Simulation summary

vdW-DF gives a neutral Mg-on-Si antisite in magnesium silicide (P4/nmm) (24 atoms per supercell) (remark: doubtful) a density of states within about 0.4 eV of the Fermi energy of 0.316 states/eV per atom.

PET-OMat-S (machine-learned potential) predicts that LiMnIrO6 (P312) has a Hill-averaged shear modulus GH of 31.11 GPa, a Young's modulus E in the Hill approximation of 79.01 GPa, a c11 of 180.1 GPa, a c12 of 78.05 GPa, a c13 of 17.45 GPa and a c33 of 51.67 GPa.